Formula & Symmetry & Case & Theory & Remark & Result \\
\hline
Y3NiIn5 & - & (10-10) film, about 13 Å thick (on the ordered crystal's own axes), with Tl for the outermost In & r²SCAN & - & density of states within about 0.2 eV of the Fermi level 0.481 states/eV per atom \\
Na3MgHP2O8 & P-1, no. 2 & germanium atom occupying a phosphorus lattice site (GeP), 1 in 6 & MACE-MPA-0 (machine-learned potential) & - & substitution energy 4.19 eV \\
TiMo2Al & F-43m, no. 216 & gallium atom occupying an aluminum lattice site (GaAl), 1 in 16 & rev-vdW-DF2 & - & density of states within about 0.4 eV of the Fermi level 0.917 states/eV per atom \\
BaCuCrTe3 & P21/m & (010) surface, 8.4 Å film & optB88-vdW & - & largest spin moment on one atom 3.445 μB \\
ordered Mg1.5Zn1.5Ga(110) & Cmcm, no. 63 & 7.7 Å film & N12 & doubtful: it includes the strain energy of another functional's geometry & surface energy 0.83 J/m2 \\
BeCd2HgTe4 & I-42m, no. 121 & - & rMS-RPBEl & - & mean electron effective mass 0.08 m_e \\
orthorhombic Sb2Se3 & - & phosphorus atom occupying a selenium lattice site (PSe) (3-fold site), 1 in 24 & r2SCAN+D3(BJ) & - & substitution energy 1.58 eV \\
Ca3NiIn3Ge2(10-10) & P-62m, no. 189 & 6.3 Å film & r²SCAN & - & surface energy 1.04 J/m2 \\
Hf6TiMoC6N2 & Imm2, no. 44 & - & TPSS & doubtful: it includes the strain energy of another functional's geometry & formation energy -1.18 eV/atom \\
BaRh2In & - & (10-10) film, about 12 Å thick (on the ordered crystal's own axes), with Cu for the outermost Rh & DFT-LDA & - & density of states within about 0.2 eV of the Fermi level 0.782 states/eV per atom \\
MnCo4Ni8(100) & C2/m, no. 12 & 3.9 Å film & HSE & doubtful: it includes the strain energy of another functional's geometry & surface energy 1.97 J/m2 \\
Hf6PtSn & Pm-3, no. 200 & iron atom occupying a platinum lattice site (FePt), 1 in 4 & MVS & - & density of states within about 0.4 eV of the Fermi level 0.905 states/eV per atom; spin polarisation near the Fermi level -7.96 %; largest spin moment on one atom 3.099 μB \\
SrNi4SbAs2 & P4/mmm & neutral As-on-Ni antisite, 32-atom cell & GGA-PBEsol & - & density of states within about 0.4 eV of the Fermi level 0.599 states/eV per atom \\
CoSe2 & - & slab model of the (001) surface, about 10 Å thick, with S for the outermost Se & MS-B86bl & - & density of states within about 0.2 eV of the Fermi level 0.444 states/eV per atom; spin polarisation near the Fermi level 12.10 %; largest spin moment on one atom 0.613 μB \\
Ta4AlS8 & F-43m & V substituting for Ta, 25% V & vdW-DF3-opt1 & - & density of states within about 0.4 eV of the Fermi level 0.472 states/eV per atom \\
HgGa4Sb4Se & Cm, no. 8 & tellurium atom occupying an antimony lattice site (TeSb) (site 4 of 4), 1 in 12 & HSE & - & calculated gap between filled and empty levels 0.000 eV \\